reaction of the F⁻ anion with TaO(OH)2–OTaO(OH)2 (model compound for Ta2O5) that cleaves the Ta–O linkage in water, 4 further explicit waters, etchant at 1 mol/L, a path on which the metal first binds the new group; LC-ωPBE-D3(BJ)/SMD//B3LYP-D4 (remark: this method missed its lab check; the metal has fewer neighbors than in many solids, so may react far more easily than its film; the metal may hold too few waters; ωB97M-V's barriers on metals are below measured ones; forms with a further bridge, which can be much lower, were left out); Gibbs energy barrier at 25 °C (largest rise from the reactants or any minimum reached first) 58.9 kJ/mol; log10 of the Eyring rate per bond in s⁻¹ (25 °C, 1 mol/L of etchant) 2.5
reaction of the F⁻ anion with Si(OSiH3)F2–OSiH3 (model compound for SiO2) that cleaves the Si–O linkage in water, 3 further explicit waters, etchant at 1 mol/L, an alternative to the lowest path found, associative path; ωB97M-V/SMD//B3LYP-D4 (remark: this method missed its lab check); Gibbs energy barrier at 25 °C (largest rise from the reactants or any minimum reached first) 57.2 kJ/mol
H2PO4⁻ attack on a Zr(OH)3-OZr(OH)3 cluster representing ZrO2 with Zr–O bond rupture in aqueous medium, 3 further explicit waters, etchant at 1 mol/L, an alternative to the lowest path found, a path on which the metal first binds the new group; ωB97M-V/SMD//B3LYP-D4 (remark: this method missed its lab check; the metal has fewer neighbors than in many solids, so may react far more easily than its film; the metal may hold too few waters; ωB97M-V's barriers on metals are below measured ones; forms with a further bridge, which can be much lower, were left out); Gibbs energy barrier at 25 °C (largest rise from the reactants or any minimum reached first) 49.8 kJ/mol
the aqueous oxidation of the Si-Ge bond of SiH2(GeH3)-GeH3 (a cluster model of SiGe) by H2O2, no further explicit waters, etchant at 1 mol/L, one-step oxidation; PBE0-D3(BJ)/SMD//B3LYP-D4 (remark: this method missed its lab check; another saddle is lower in this method; ωB97M-V's barriers for Ge and SiGe are far above those from measured etch rates); Gibbs energy barrier at 25 °C (largest rise from the reactants or any minimum reached first) 168.2 kJ/mol; log10 of the Eyring rate per bond in s⁻¹ (25 °C, 1 mol/L of etchant) -16.7
Si–N bond-breaking reaction of Si(OH)F2-NHSiH3 (a cluster representing silicon nitride) with HF and H3PO4 in water, 3 further explicit waters, etchant at 1 mol/L, its parts already together, associative path; PBE0-D3(BJ)/SMD//B3LYP-D4 (remark: this method missed its lab check; ωB97M-V's Si-N barriers are far below those from measured etch rates); Gibbs energy barrier at 25 °C (largest rise from the reactants or any minimum reached first) 37.7 kJ/mol; log10 of the Eyring rate per bond in s⁻¹ (25 °C, 1 mol/L of preassociated etchant) 6.2
Si-Si oxidation in the Si(SiH3)(OH)2-SiH3 silicon cluster model by HOCl(aq), 3 further explicit waters, etchant at 1 mol/L, one-step oxidation; PBE0-D3(BJ)/SMD//B3LYP-D4 (remark: this method missed its lab check; only the oxidant's O transfer was searched, and its Cl transfer may be much faster); Gibbs energy barrier at 25 °C (largest rise from the reactants or any minimum reached first) 67.3 kJ/mol; log10 of the Eyring rate per bond in s⁻¹ (25 °C, 1 mol/L of etchant) 1.0
Si-Si oxidation in the SiH2(OH)-SiH3 silicon cluster model by H2SO5(aq), 3 further explicit waters, etchant at 1 mol/L, its parts already together, multistep oxidation; ωB97M-V/C-PCM//B3LYP-D4 (remark: this method missed its lab check); Gibbs energy barrier at 25 °C (largest rise from the reactants or any minimum reached first) 97.4 kJ/mol; log10 of the Eyring rate per bond in s⁻¹ (25 °C, 1 mol/L of preassociated etchant) -4.3
H3PO4-induced Ge–O bond scission in GeF3-OSi(OH)3 (a cluster representing germanium silicate) in water, 3 further explicit waters, etchant at 1 mol/L, associative path; PBE0-D3(BJ)/SMD//B3LYP-D4 (remark: this method missed its lab check); Gibbs energy barrier at 25 °C (largest rise from the reactants or any minimum reached first) 49.8 kJ/mol; log10 of the Eyring rate per bond in s⁻¹ (25 °C, 1 mol/L of etchant) 4.1
aqueous cleavage of the Si-C bond of Si(OH)-CH2 at a corner of the cage Si4(CH2)6, whose other corners bear H (a cluster model of SiC) by water, 3 further explicit waters, in pure water, a second alternative to the lowest path found, direct path with no adduct; ωB97M-V/C-PCM//B3LYP-D4 (remark: this method missed its lab check); Gibbs energy barrier at 25 °C (largest rise from the reactants or any minimum reached first) 228.6 kJ/mol
H2O2 oxidation of the Si-Si bond in SiH3-SiH3, a cluster model of silicon, in water, 2 further explicit waters, etchant at 1 mol/L, multistep oxidation; r²SCAN-D4/SMD//B3LYP-D4 (remark: this method missed its lab check); Gibbs energy barrier at 25 °C (largest rise from the reactants or any minimum reached first) 115.3 kJ/mol; log10 of the Eyring rate per bond in s⁻¹ (25 °C, 1 mol/L of etchant) -7.4
solution-phase (water) cleavage of Si-H in cluster SiH2(CH3)-H representing H-rich SiC or SiCO, by OH⁻, 3 further explicit waters, etchant at 1 mol/L, an alternative to the lowest path found, associative path; PBE0-D3(BJ)/SMD//B3LYP-D4 (remark: this method missed its lab check); Gibbs energy barrier at 25 °C (largest rise from the reactants or any minimum reached first) 79.4 kJ/mol